First-principles data

Calculations on AuInNi<sub>2</sub> (F-43m, #216) with MACE-MPA-0 (machine-learned potential) yield a volume of 15 Å³/atom.
Calculations on RbIrF6 (R-3m) with DFT-r2SCAN yield an onset of strong absorption (10 per μm) of 3.271 eV and an extinction coefficient at 589 nm of 0.000.
With DFT-PBEsol, we obtain for Ba2CaSeO6 (Fm-3m) a bulk modulus of 123 GPa.
Calculations on MoNbSe<sub>6</sub>W (P3m1, #156) with DFT (LDA) yield an energy of formation of -0.7 eV/atom.
Calculations on Cr<sub>3</sub>GaHfSe<sub>8</sub> (R3m, #160) (120-degree spin ordering) with DFT-HSE06 yield a net moment of 0.0 μB/atom.
Calculations on S<sub>4</sub>Se<sub>2</sub>V<sub>3</sub> (P3m1, #156) with optB86b-vdW yield a net moment of 0.3 μB/atom.
With rev-vdW-DF2, we obtain for Ti3Ru2Fe (P4/mmm) (at 12 GPa) a density of states within about 0.2 eV of the Fermi level of 0.342 states/eV per atom.
Calculations on AlNbW<sub>6</sub> (R-3m, #166) with DFT (LDA) yield a density of states within about 0.2 eV of the Fermi level of 0.617 states/eV per atom.
With DFT-HSE06, we obtain for Ti4GaC2O (P-6m2) a volume of 12 Å³/atom.
With DFT-r2SCAN, we obtain for AlCuIrZr (P4/nmm, #129) a volume of 16 Å³/atom.
With DFT-HSE06, we obtain for F<sub>3</sub>MnTl (Pm-3m, #221) a theoretical band gap of 4.3 eV.
With r2SCANh, we obtain for C10H12N2O8S2 (P-1) (at 1.5 GPa) a theoretical band gap of 4.8 eV.
Calculations on AlAs<sub>4</sub>Ga<sub>5</sub>P<sub>2</sub> (Pmm2, #25) with GFN1-xTB (tight binding) yield a bulk modulus of 52 GPa.
Calculations on BaCaSnO<sub>4</sub> (Cmc2<sub>1</sub>) with DFT-r2SCAN yield a theoretical band gap of 3.3 eV.
With mBEEF, we obtain for CGeSi<sub>4</sub>Sn<sub>2</sub> (Pm, #6) a theoretical band gap of 0.0 eV.
With DFT-HSE06, we obtain for CHfTa<sub>2</sub> (Cmmm, #65) (remark: doubtful: it includes the strain energy of another functional's geometry) an energy of formation of -0.5 eV/atom.